Simulation summary

Task: estimate the r2SCAN with semicore states result for an O atom (bonded to 3 Ga at 1.81 to 1.98 Å) in amorphous In-Ga-O with In:Ga = 1:5 (undefected host, quenched structure no. 7) (remark: such values missed their lab check; a learned potential made the glass).
Answer: C_Q (e²qQ/h) of ¹⁷O 5.94 MHz